Computed values

Calculations on Nb on Ru's site in amorphous Ru37Ta37N26 (mean over sites) with RPBE on r2SCAN geometries (remark: not checked against measurements; a learned potential made the glass; some hops end in hardly any well; only 1 site gave a value; sites were chosen for an easy hop of the host's atom) yield a migration barrier into a neighboring Ru vacancy of 1.35 eV and an excess activation energy of vacancy-mediated hopping over Ru's own (hop barrier difference less vacancy binding) of -0.63 eV.

With RPBE on r2SCAN geometries, we obtain for Ru-site Na in amorphous Ru$_{80}$P$_{20}$ (sample mean, one value per site) (remark: not checked against measurements; a learned potential made the glass; only 1 site gave a value; sites were chosen for an easy hop of the host's atom) a migration barrier into a neighboring Ru vacancy of 0.21 eV.